Calculated properties

compound, case, theory, remark, result
InGaZnO4 in the amorphous state, "O atom (bonded to 3 In and 1 Ga at 1.90 to 2.37 Å), pristine structure from quench run 3", r2SCAN, "such values missed their lab check; a learned potential made the glass; the sign means little, as η is near 1", ¹⁷O quadrupole coupling C_Q (eQV_zz/h) 2.66 MHz; η (EFG) 0.92
amorphous SiO2 with 4.1 OH per 100 Å² of surface, "tetrakis(ethylmethylamido)hafnium adsorbed on a full inhibitor layer of butylphosphonic acid (bound by BuPO3H2 + OH* → PC4H10O3* + H2O; 3.4 per nm²), less one molecule per cell,, in-plane cell area 1.45 nm²", r²SCAN+rVV10, not checked against measurements; one patch of a glass that a learned potential made; the slab has a lower form, "molecular E_ads, negative for exothermic adsorption -1.62 eV"
CH3C(O)NCH2* + O* → CH3C(O)NCH* + OH* on Ru(10-15), -, harmonic transition-state theory on RPBE//rev-vdW-DF2, -, "log10 of the forward rate coefficient in s⁻¹ per surface site at 200 °C, for unit coverages of the reactants -5.6; log10 of the forward rate coefficient in s⁻¹ per surface site at 300 °C, for unit coverages of the reactants -2.4; log10 of the forward rate coefficient in s⁻¹ per surface site at 400 °C, for unit coverages of the reactants -0.2; log10 of the reverse reaction rate per site in s⁻¹ at unit coverages and 300 °C 2.0"